First-principles data

thallium tungsten oxide (Tl2W2O7) in P-1, #2; r²SCAN; density 7.99 g/cm³; energy above competing phases 29 meV/atom; cohesive energy 5.59 eV/atom
strontium calcium silicide (Sr4CaSi2) in C2/m, #12; r²SCAN; density 2.99 g/cm³; cohesive energy 3.06 eV/atom; states at Fermi level 0.364 per eV per atom
ScSb3Te6 in C2/c, #15; r2SCAN+rVV10; density 5.86 g/cm³; energy above competing phases 39 meV/atom; cohesive energy 3.18 eV/atom
Co2Pd3ZnAl3 intermetallic in I4mm, #107; r²SCAN; density 8.04 g/cm³; energy above competing phases 70 meV/atom; cohesive energy 4.37 eV/atom; states at Fermi level 0.50 per eV per atom
copper molybdenum sulfide (CuMoS2) in P2_1/c, #14; r2SCAN+rVV10; density 5.70 g/cm³; energy above competing phases 74 meV/atom; cohesive energy 4.74 eV/atom; states at Fermi level 0.15 per eV per atom
V2Ni2In in P4/mbm; r²SCAN; density 8.00 g/cm³; energy above competing phases 139 meV/atom; cohesive energy 4.27 eV/atom; states at Fermi level 0.77 per eV per atom
Sr6Ni3O10 in Immm; r²SCAN; density 5.46 g/cm³; cohesive energy 5.15 eV/atom; states at Fermi level 0.102 per eV per atom
Li2(B2H7)(BH4) in Pmn2_1, #31; r²SCAN; density 0.66 g/cm³; cohesive energy 3.23 eV/atom
zirconium niobium nitride (ZrNbN2) in R-3m, #166; r²SCAN; density 7.75 g/cm³; energy above competing phases 109 meV/atom; cohesive energy 6.96 eV/atom; states at Fermi level 0.35 per eV per atom
tin molybdenum oxide (SnMoO4) in P2_13, #198; r2SCAN+rVV10; density 4.96 g/cm³; cohesive energy 5.39 eV/atom
YSbSe4 in Cc, #9; r2SCAN+rVV10; density 5.40 g/cm³; energy above competing phases 13 meV/atom; cohesive energy 4.03 eV/atom
U2Co3Al intermetallic in R-3m, #166; r²SCAN; density 12.87 g/cm³; energy above competing phases 83 meV/atom; cohesive energy 4.97 eV/atom; states at Fermi level 0.83 per eV per atom; vs measured: U2Co3Al (MgZn2 type, P63/mmc): density = 12.97 g/cm³ (X-ray density)
scheelite-type ScVO4; r²SCAN; density 4.25 g/cm³; energy above competing phases 24 meV/atom; cohesive energy 6.46 eV/atom; vs measured: ScVO4 (I41/amd): density = 3600 kg/m³
sodium aluminum oxide (NaAlO2) in Pna2_1, #33; r2SCAN+rVV10; density 2.80 g/cm³; energy above competing phases -95 meV/atom; cohesive energy 5.49 eV/atom; vs measured: density = 2.693 g/cm³ (β)
magnesium beryllium sulfide (MgBeS2) in Pmn2_1, #31; r2SCAN+rVV10; density 2.50 g/cm³; energy above competing phases 77 meV/atom; cohesive energy 4.36 eV/atom
CaAlSn5 intermetallic in P3, #143; r²SCAN; density 4.96 g/cm³; energy above competing phases 44 meV/atom; cohesive energy 3.33 eV/atom; states at Fermi level 0.14 per eV per atom